First-principles data

Crystal	Space group	Case	Theory	Formation energy [eV/atom]
BiTeF	P6<sub>3</sub>mc, No. 186	-	r2SCAN meta-GGA	-1.2
Sn4TeSSe2	P4/mmm	2 + 2 superlattice	DFT (PBEsol)	-0.4